Simulation summary

| Crystal | Symmetry | Functional | Result |
|---|---|---|---|
| EuBi$_{2}$ | Cmcm | r²SCAN+rVV10 | ρλ along the worst axis 115 ×10⁻¹⁶ Ω m² |
| Sr$_{3}$Fe$_{2}$PdO$_{9}$ | P$\bar{3}$m1 | r²SCAN+U | ρλ along the worst axis 50.5 ×10⁻¹⁶ Ω m²; transport spin polarization P$_{t}$ 75 % |
| ScCo$_{2}$Si$_{3}$ | C2/m | DFT (r2SCAN) | ρλ along the worst axis 62.7 ×10⁻¹⁶ Ω m² |
| Ti$_{3}$Pd$_{2}$Zn | Pmmm | DFT (r2SCAN) | ρλ along the worst axis 12.6 ×10⁻¹⁶ Ω m² |
| LaRh6Sn3Si | P-6m2 | DFT (r2SCAN) | ρλ along the worst axis 22.2 ×10⁻¹⁶ Ω m² |
| VMoIr$_{2}$ | P4/mmm | DFT (r2SCAN) | ρλ along the worst axis 7.14 ×10⁻¹⁶ Ω m² |
| Nb$_{2}$GaC | R$\bar{3}$m | DFT (r2SCAN) | ρλ along the worst axis 12.5 ×10⁻¹⁶ Ω m² |
| Y$_{2}$ZnS | Cmcm | DFT (r2SCAN) | ρλ along the worst axis 30.4 ×10⁻¹⁶ Ω m² |
| Y6Ir5Au | Immm | DFT (r2SCAN) | ρλ along the worst axis 24.1 ×10⁻¹⁶ Ω m² |
| Nb$_{6}$NiCu | I4/mmm | DFT (r2SCAN) | ρλ along the worst axis 15.3 ×10⁻¹⁶ Ω m² |
| ScZrSb$_{2}$ | I4$_{1}$/amd | r²SCAN+rVV10 | ρλ along the worst axis 28.5 ×10⁻¹⁶ Ω m² |
| La8NiGa2 | C2/m | DFT (r2SCAN) | ρλ along the worst axis 37.6 ×10⁻¹⁶ Ω m² |
| Sc5GeO5 | C2/m | DFT (r2SCAN) | ρλ along the worst axis 75.8 ×10⁻¹⁶ Ω m² |
| Chevrel-phase SmMo$_{6}$Se$_{8}$ | - | DFT (r2SCAN) | ρλ along the worst axis 100 ×10⁻¹⁶ Ω m² |
| CrCoAs2 | P-3m1 | DFT (r2SCAN) | ρλ along the worst axis 18.2 ×10⁻¹⁶ Ω m²; transport spin polarization P$_{t}$ 52 % |
| MnPdCu$_{6}$ | P$\bar{6}$m2 | DFT (r2SCAN) | ρλ along the worst axis 13.0 ×10⁻¹⁶ Ω m²; transport spin polarization P$_{t}$ 26 % |
| YAuAl | P-6m2 | DFT (r2SCAN) | ρλ along the worst axis 24.5 ×10⁻¹⁶ Ω m² |
| Sc$_{3}$Co$_{2}$Si$_{7}$ | Cmmm | DFT (r2SCAN) | ρλ along the worst axis 27.4 ×10⁻¹⁶ Ω m² |
| Pd$_{8}$Ge$_{2}$Sb | C2/m | DFT (r2SCAN) | ρλ along the worst axis 18.2 ×10⁻¹⁶ Ω m² |
| TiPd$_{5}$Au$_{2}$ | I4/mmm | DFT (r2SCAN) | ρλ along the worst axis 22.6 ×10⁻¹⁶ Ω m² |
| Mg$_{6}$RhPd$_{2}$ | P$\bar{3}$m1 | DFT (r2SCAN) | ρλ along the worst axis 13.4 ×10⁻¹⁶ Ω m² |
| La$_{3}$RhIrPdSn$_{3}$ | P$\bar{6}$ | DFT (r2SCAN) | ρλ along the worst axis 31.0 ×10⁻¹⁶ Ω m² |
| Cu$_{2}$HgGeTe$_{2}$Se$_{2}$ | Fmm2 | r²SCAN+rVV10 | ρλ along the worst axis 671 ×10⁻¹⁶ Ω m² |
| Hf$_{4}$CuC$_{3}$ | P6$_{3}$/mmc | DFT (r2SCAN) | ρλ along the worst axis 25.0 ×10⁻¹⁶ Ω m² |
| Ba6BiI5 | C2/m | r²SCAN+rVV10 | ρλ along the worst axis 26.7 ×10⁻¹⁶ Ω m² |
| Ni$_{2}$ZnGa$_{4}$ | R$\bar{3}$m | DFT (r2SCAN) | ρλ along the worst axis 19.2 ×10⁻¹⁶ Ω m² |
| CaCoSi$_{2}$ | Cmcm | DFT (r2SCAN) | ρλ along the worst axis 21.5 ×10⁻¹⁶ Ω m² |
| Y$_{2}$Ir$_{7}$ | R$\bar{3}$m | DFT (r2SCAN) | ρλ along the worst axis 21.0 ×10⁻¹⁶ Ω m² |
| TiIrPtZn | I$\bar{4}$m2 | DFT (r2SCAN) | ρλ along the worst axis 38.7 ×10⁻¹⁶ Ω m² |
| Ti$_{4}$Mo | I4/m | DFT (r2SCAN) | ρλ along the worst axis 13.3 ×10⁻¹⁶ Ω m² |
| Ga$_{2}$Sn$_{3}$ | R$\bar{3}$c | DFT (r2SCAN) | ρλ along the worst axis 12.1 ×10⁻¹⁶ Ω m² |
| Ti$_{5}$In$_{2}$Sb | I4/mmm | DFT (r2SCAN) | ρλ along the worst axis 38.2 ×10⁻¹⁶ Ω m² |